| Formula | Space group | Case | Functional | Mean electron effective mass [m_e] |
|---|---|---|---|---|
| CsRb3Ag2PAs | No. 6 | - | PBEsol | 0.36 |
| LiH2N | No. 15 | 2D sheet, 2 monolayers | MVS | 0.61 |
| Cs2H4AsPO8 | No. 5 | - | TPSS | 0.60 |
| Hf2S3Se | No. 6 | 2D sheet, 3 monolayers | optB88-vdW | 0.43 |